DFT results

Ru(0001) with a quarter monolayer of atomic oxygen adsorbed at hcp hollows in a (2×2) arrangement, C atom (in C2H6N; bonded to 3 H and N; C-N 1.46 Å) of the adsorbed product of the step Hf(NMe2)4 → Hf(NMe2)3* + NMe2*, coverage 0.99 per nm²; RPBE ΔSCF on r²SCAN+rVV10 geometries (remark: not checked against measurements; the product may have lower forms); C 1s XPS chemical shift vs. C bonded to 3 H and N in tetrakis(dimethylamido)hafnium vapor with the work function of the adsorbate-free surface added: -0.60 eV
hydroxylated α-Al₂O₃(0001) surface with 15.3 bridging OH groups per nm², C atom (in C4H12NSi; bonded to 3 H and Si; one of 2 alike) of the adsorbed product of the step O-H* + SiMe2(NMe2)2 → O-SiMe2(NMe2)* + HNMe2, coverage 0.73 per nm²; PBEsol ΔSCF on r²SCAN+rVV10 geometries (remark: not checked against measurements; the product may have lower forms); C 1s core-level binding energy minus that of C bonded to 3 H and one Si in SiMe2(NMe2)2(g): -0.94 eV